| Crystal | System | Functional | Remark | Result |
|---|---|---|---|---|
| amorphous HfO2 surface with an OH density of 6.7 nm⁻² | reaction Hf(NMe2)4 → HfC8H24N4(H)* (in which the surface's O-H bond parts, with what it took from the surface in brackets; Hf(NMe2)4 = tetrakis(dimethylamido)hafnium) at a full inhibitor layer of p-toluidine (bound by toluidine + OH* → C7H8N* + H2O; 4.2 per nm²), less one molecule per cell,, lateral cell area: 1.19 nm² | HSE06-D3(BJ)//r2SCAN+rVV10 | not checked against measurements; one patch of a glass that a learned potential made | apparent activation energy relative to the separated reactants -0.16 eV; energy barrier with respect to the adsorbed state 0.76 eV; E(adsorbed products) − E(separated reactants) -0.75 eV |
| bare Cu(111) | Si2Cl6 adsorbed on a full inhibitor layer of aniline (bound by aniline → C6H6N* + ½ H2; 5.4 per nm²), 1.48 nm² cell, gas at 10 Pa | transition-state theory on r2SCAN+rVV10 | not checked against measurements; with estimated vibrations | log10 of the fractional coverage of physisorbed or chemisorbed intact molecules in equilibrium with the gas at 400 °C, not counting reactions -11.3 |
| amorphous SiO2 surface with an OH density of 4.1 nm⁻² | reaction O-[C5H10F3Si]* + MoO2Cl2 → O-MoOCl2(O[C5H10F3Si])* at a full inhibitor layer of (dimethylamino)dimethyl(3,3,3-trifluoropropyl)silane (bound by SiMe2(C2H4CF3)(NMe2) + H* → SiC5H10F3* + C2H7N; 2.1 per nm²), lateral cell area: 1.45 nm² | optB88-vdW//r2SCAN+rVV10 | not checked against measurements; one patch of a glass that a learned potential made; the slab has a lower form | E(adsorbed products) − E(separated reactants) -0.35 eV |
| β-Si3N4(0001) terminated with 6.0 Cl/nm² and 6.0 NH/nm² | bis(cyclopentadienyl)ruthenium adsorbed, supercell area 1.50 nm², p_gas = 10 Pa | transition-state theory on HSE06-D3(BJ)//r2SCAN+rVV10 | not checked against measurements | log10 of the fractional coverage of physisorbed or chemisorbed intact molecules in equilibrium with the gas at 250 °C, not counting reactions -8.2 |
| bare TiN(100) surface | reaction SiMe2(C2H4CF3)(NMe2) → C7H15F3NSi* + H* (by C-H scission, with the H going to the surface's N; SiMe2(C2H4CF3)(NMe2) = (dimethylamino)dimethyl(3,3,3-trifluoropropyl)silane), lateral cell area: 1.16 nm² | optB88-vdW//r2SCAN+rVV10 | not checked against measurements | reaction energy with the products still adsorbed and the surface annealed, referenced to the separated reactants -0.47 eV |
| bare W(110) | reaction [C6H5N]H* + Ta(NtBu)(NMe2)3 → [C6H5N]Ta(NtBu)(NMe2)2* + HNMe2 (Ta(NtBu)(NMe2)3 = (tert-butylimido)tris(dimethylamido)tantalum) at a full inhibitor layer of aniline (bound by aniline → C6H6N* + ½ H2; 2.7 per nm²), 1.48 nm² cell | r2SCAN+rVV10 | - | d_short(H-N) of the reacting pairs at the TS 1.03 Å; longer forming-or-breaking H-N distance at the TS 2.18 Å; d_short(Ta-N) of the reacting pairs at the TS 2.25 Å; longer forming-or-breaking Ta-N distance at the TS 3.26 Å |
| clean Ru(0001) | reaction [C5H14NSi]* + RuCpEt(CO)2 → Et* + [C5H14NSi]Ru(C5H5)(CO)2* (RuCpEt(CO)2 = dicarbonyl(cyclopentadienyl)(ethyl)ruthenium) at a full inhibitor layer of (dimethylamino)trimethylsilane (bound by SiMe3(NMe2) → SiC5H14N* + ½ H2; 1.9 per nm²), supercell area 1.57 nm², p_gas = 10 Pa | transition-state theory on rev-vdW-DF2//r2SCAN+rVV10 | not checked against measurements; from a constrained structure, not a true saddle; with estimated vibrations | log10[k(250 °C)/s⁻¹] for the adsorbed precursor state reacting -21.0 |
| bare c-TaN(100) (distorted) | reaction HfCpCl3 → C5H4Cl3Hf* + H* (by C-H scission, with the H going to the surface's N; HfCpCl3 = trichloro(cyclopentadienyl)hafnium), lateral cell area: 1.54 nm² | RPBE//r2SCAN+rVV10 | r2SCAN+rVV10 missed its lab check on barriers; a structure isn't fully relaxed; its electronic state is in doubt; the ideal slab's distortion is peculiar to this cell | energy barrier with respect to the adsorbed state 1.66 eV; apparent activation energy relative to the separated reactants 0.49 eV |
| clean Mo(110) | reaction [C4H11O3Si]H* + MoCl5 → [C4H11O3Si]MoCl4* + HCl at a full inhibitor layer of butyltrihydroxysilane (bound by Si(nBu)(OH)3 → SiC4H11O3* + ½ H2; 5.2 per nm²), supercell area 1.54 nm², p_gas = 10 Pa | transition-state theory on rev-vdW-DF2//r2SCAN+rVV10 | not checked against measurements; a product has no bond to the surface, and might desorb; an unconfirmed saddle; each molecule is taken to wait as the bound ion; the adsorbed precursor is ionized, so this holds only at about one per cell; the reference layer relaxed to a lower form; with estimated vibrations | log10 of the site-normalised net rate (s⁻¹) at 250 °C, parallel reactions not considered -5.0; log10 of the site-normalised net rate (s⁻¹) at 400 °C, parallel reactions not considered -4.1; log10 of the site-normalised net rate (s⁻¹) at 550 °C, parallel reactions not considered -3.5 |